First-principles data

CsAgPSe3 in P21/c
functional: r2SCAN+rVV10
P rms displacement from equilibrium along a, ⟨u_a²⟩^(1/2), at 298 K: 0.130 Å
P rms displacement from equilibrium along b, ⟨u_b²⟩^(1/2), at 298 K: 0.126 Å
root mean square atomic displacement (P, ∥ c, 298 K): 0.127 Å
Se rms displacement from equilibrium along a, ⟨u_a²⟩^(1/2), at 298 K: 0.154 Å
Se rms displacement from equilibrium along b, ⟨u_b²⟩^(1/2), at 298 K: 0.155 Å
root mean square atomic displacement (Se, ∥ c, 298 K): 0.152 Å

V2Si4O11 in P-1
functional: r2SCAN+U
V rms displacement from equilibrium along a, ⟨u_a²⟩^(1/2), at 298 K: 0.074 Å
V rms displacement from equilibrium along b, ⟨u_b²⟩^(1/2), at 298 K: 0.073 Å
root mean square atomic displacement (V, ∥ c, 298 K): 0.062 Å
Si rms displacement from equilibrium along a, ⟨u_a²⟩^(1/2), at 298 K: 0.065 Å
Si rms displacement from equilibrium along b, ⟨u_b²⟩^(1/2), at 298 K: 0.072 Å
root mean square atomic displacement (Si, ∥ c, 298 K): 0.068 Å

wurtzite gallium monophosphide
functional: DFT (r2SCAN)
root mean square atomic displacement (Ga, ∥ c, 298 K): 0.081 Å
rms thermal displacement of Ga atoms normal to the c axis at 298 K: 0.083 Å
root mean square atomic displacement (P, ∥ c, 298 K): 0.075 Å
rms thermal displacement of P atoms normal to the c axis at 298 K: 0.079 Å

monoclinic Ba2Zn2AsPO in Cm, #8
functional: DFT (r2SCAN)
As rms displacement from equilibrium along a, ⟨u_a²⟩^(1/2), at 298 K: 0.092 Å
As rms displacement from equilibrium along b, ⟨u_b²⟩^(1/2), at 298 K: 0.086 Å
root mean square atomic displacement (As, ∥ c, 298 K): 0.093 Å
P rms displacement from equilibrium along a, ⟨u_a²⟩^(1/2), at 298 K: 0.093 Å
P rms displacement from equilibrium along b, ⟨u_b²⟩^(1/2), at 298 K: 0.087 Å
root mean square atomic displacement (P, ∥ c, 298 K): 0.096 Å